silver mercury indium sulfide AgHg2InS4 in Cm, #8, (0 1 0) face, 8.2 Å film by MS-PBEl => electron affinity 4.1 eV
thallium iron bromide TlFeBr3 in Pnma, #62, (0 1 0) face, 3.8 Å film by DFT-PBEsol => electron affinity 4.5 eV
potassium lithium oxide KLiO in Cmce, #64, (0 0 1) face, 9.6 Å film by DFT (r2SCAN) => electron affinity 1.7 eV
Ca2SCl2 in R-3m, #166, sheet, 3 layers by sX-LDA => electron affinity 3.3 eV
rubidium lithium cadmium sulfide RbLiCdS2 in C2/m, #12, (0 1 0) face, 6.3 Å film by HISS => electron affinity 2.7 eV
calcium copper oxide CaCu2O3 in Pmmn, #59, (1 0 0) face, 8.1 Å film by hybrid DFT (HSE06) (remark: doubtful: this k-mesh is coarse for a metal) => electron affinity 3.9 eV
francium thorium iodide Fr2ThI6 in P-3m1, #164, (0001) face, 13.7 Å film by DFT (r2SCAN) => electron affinity 2.6 eV
Ba2MgO3 in C2/c, (001) surface, 18.7 Å film by hybrid DFT (HSE06) => electron affinity 1.1 eV
FrZnI3 in Cmc21, (010) surface, 14.7 Å film by DFT-PBEsol => electron affinity 2.8 eV
KCNS, (010) film, about 13 Å thick, with O for the outermost S by optB88-vdW => electron affinity 1.7 eV
lutetium bismuth oxide LuBiO4 in P2/c, #13, (0 0 1) face, 10.8 Å film by HISS => electron affinity 6.0 eV
PdTl2Br2Cl4 in I4/mmm, (100) surface, 10.4 Å film by DFT (r2SCAN) => electron affinity 6.2 eV
Pb2SeO4F2(0 0 1) in C2/c, #15, 8.3 Å film by DFT (LDA) => electron affinity 3.2 eV
magnesium copper indium sulfide Mg2CuInS4 in I-42m, #121, (1 0 0) face, 5.6 Å film by HSEsol => electron affinity 3.5 eV
Mg2Al2S2Se3 in P-3m1, #164, sheet, 1 layer by HSE06+D3 => electron affinity 2.8 eV
cesium thallium oxide CsTlO2 in R-3m, #166, (11-20) face, 3.5 Å film by hybrid DFT (HSE06) => electron affinity 1.9 eV